Crystal	Symmetry	Case	Method	Remark	Result
CdZnS2	P-4m2, tetragonal	vacancy on the Cd sublattice	DFT-HSE06	further charges may be stable	charge-state transition level (2+/0) referenced to the VBM 0.69 eV; charge-state transition level (2+/0) under the CBM 1.85 eV; charge-state transition level (0/2-) referenced to the VBM 1.08 eV; charge-state transition level (0/2-) under the CBM 1.46 eV
zinc-blende boron phosphide	F-43m, cubic	(110)-oriented surface, outermost layer BP, subsurface BP, from the bulk band edges	DFT-r2SCAN	-	ionization potential (IP) 5.68 eV
Ba2GaNbO6	Fm-3m	K on Ba's site	r2SCAN with HSE06 band edges	-	E_ZPL (electron capture, initial charge 0) 4.30 eV; reorganization energy for electron capture by the q = 0 defect 0.95 eV; avg. phonon energy (e⁻ capture at q = 0) 53 meV; Huang–Rhys factor S (lower bound, electron capture, q = 0) 18.0; classical electron capture barrier for charge state 0 2.95 eV; luminescence band maximum for radiative capture of an electron by the defect with charge 0 3.35 eV
Na4HgP2	R-3m, rhombohedral	antisite Na on the Hg sublattice	r2SCAN+rVV10 with HSE06 band edges	further charges may be stable	free-to-bound emission linewidth at 300 K (electron capture in charge state 0) 0.30 eV
VPS4	P-1, triclinic	-	r2SCAN+rVV10	-	heat of formation -0.65 eV per atom
BaIn4	I4/mmm	dilute Mn solute	DFT-r2SCAN	it replaces In; with a chemical potential of -0.3 eV for the replaced atom	enthalpy of solution from the pure element 0.36 eV
Bi10Mo3O24	C2, monoclinic	substitutional C impurity at the O site, direct coordinates 0.18 0.14 0.84, Wyckoff symbol 4c	DFT-HSE06	further charges may be stable	charge-state transition level (4+/2+) referenced to the VBM 2.27 eV; charge-state transition level (4+/2+) under the CBM 1.55 eV; charge-state transition level (2+/2-) referenced to the VBM 2.34 eV; charge-state transition level (2+/2-) under the CBM 1.47 eV
lithium cyanamide	I4/mmm, tetragonal	substitutional Ca impurity at the Li site	r2SCAN with HSE06 band edges	-	charge-state transition level (1+/0) referenced to the VBM 4.06 eV; charge-state transition level (1+/0) under the CBM 0.83 eV; charge-state transition level (0/1-) referenced to the VBM 4.34 eV; charge-state transition level (0/1-) under the CBM 0.56 eV